First-principles data

Q: What does LDA give for zincite (zinc(II) oxide) (+0.8% biaxial strain in the (10-10) plane)?
A: The total energy per atom referenced to zero strain is 0.836 meV atom⁻¹ and the mean in-plane stress (negative in compression) is 1.618 GPa.

Q: What does HSE06 give for AsC$_2$Ti$_3$ [No. 194]?
A: The computed band-gap energy is 0.00 eV.